Simulation summary

wilhelmkleinite (ZnFe₂(AsO₄)₂(OH)₂) | r2SCAN+U shifted to the HSE06 gap | static index of refraction (electronic only): 1.87 | ε∞: 3.50 | index of refraction at 589 nm: 1.92 | static electronic birefringence: 0.048 | birefringence value (Δn) at λ = 589 nm: 0.052 | Abbe number Vd: 24 [observed: ZnFe2(AsO4)2(OH)2 (phase not stated): refractive index = 1.94 (at 589 nm, only one index listed)]
monoclinic YbO(OH) | r2SCAN shifted to the HSE06 gap | static index of refraction (electronic only): 1.80 | ε∞: 3.23 | index of refraction at 589 nm: 1.82 | static electronic birefringence: 0.066 | birefringence value (Δn) at λ = 589 nm: 0.073 | Abbe number Vd: 51
NaTl2Al3F12 (R-3m) | r2SCAN shifted to the HSE06 gap | static index of refraction (electronic only): 1.54 | ε∞: 2.38 | index of refraction at 589 nm: 1.56 | static electronic birefringence: 0.005 | birefringence value (Δn) at λ = 589 nm: 0.006 | Abbe number Vd: 48
BaTlBi (P3m1) | r2SCAN+rVV10 shifted to the HSE06 gap | static index of refraction (electronic only): 4.43 | ε∞: 19.6 | index of refraction at 589 nm: 3.98 | static electronic birefringence: 0.840 | birefringence value (Δn) at λ = 589 nm: 0.264 | direct absorption onset at α = 1 μm⁻¹: 1.04 eV
KCuZrF₇ (Cmcm) | r2SCAN shifted to the HSE06 gap | static index of refraction (electronic only): 1.50 | ε∞: 2.25 | index of refraction at 589 nm: 1.51 | static electronic birefringence: 0.029 | birefringence value (Δn) at λ = 589 nm: 0.033 | Abbe number Vd: 76
KZrVF7 (Pnna) | r2SCAN+U shifted to the HSE06 gap | static index of refraction (electronic only): 1.54 | ε∞: 2.36 | index of refraction at 589 nm: 1.56 | static electronic birefringence: 0.014 | birefringence value (Δn) at λ = 589 nm: 0.014 | Abbe number Vd: 28
K₂Cu₃PdF₁₂ (C2) | r2SCAN shifted to the HSE06 gap | static index of refraction (electronic only): 1.70 | ε∞: 2.89 | index of refraction at 589 nm: 1.81 | static electronic birefringence: 0.160 | birefringence value (Δn) at λ = 589 nm: 0.277 | Abbe number Vd: 6.2
CeBiCl₆ (C2/m) | r2SCAN+rVV10 shifted to the HSE06 gap | static index of refraction (electronic only): 1.77 | ε∞: 3.13 | index of refraction at 589 nm: 1.79 | static electronic birefringence: 0.072 | birefringence value (Δn) at λ = 589 nm: 0.076 | Abbe number Vd: 47